HSE06 on r2SCAN+rVV10 geometries gives a freestanding (110)-oriented tetragonal HfO2 (P42/nmc) thin film with a thickness of 6 cation layers (indexed on a 3.6 × 3.6 × 5.2 Å cell, with 1 HCl taken up on each face per 26 Å² cell) (remark: not checked against measurements; the film left that phase as it relaxed, and what it became depends on the search; the bare film was held to its symmetry) an energy change from the bare film (per HCl taken up, negative if favorable) of -3.037 eV.

LDA on r2SCAN+rVV10 geometries predicts that a slab model of the orthorhombic Pca21 ZrO2 (011) surface (free-standing, 8 cation layers) (polar axis c, with 1 × (O replaced by 2 F) on each face per 38 Å² cell, faces named by its polarization as cut) (remark: not checked against measurements; the film left that phase as it relaxed, and what it became depends on the search; rough, as the bare film leaves this phase) has an energy change from the bare film (per O replaced by 2 F, taking up HF and giving off H2O, negative if favorable) of -2.224 eV.

PBEsol on r2SCAN+rVV10 geometries gives a slab model of the orthorhombic Pca21 Hf0.5Zr0.5O2 (001) surface (free-standing, 6 cation layers) (polar axis c, Hf and Zr in alternate planes, with 3 H2O taken up on each face and 1 × (H⁺ taken off on the positive face and H⁺ added on the negative face) per 26 Å² cell) (remark: not checked against measurements; rough, as the bare film leaves this phase) an energy change from the bare film (per cell, taking up H2O, negative if favorable) of -7.289 eV.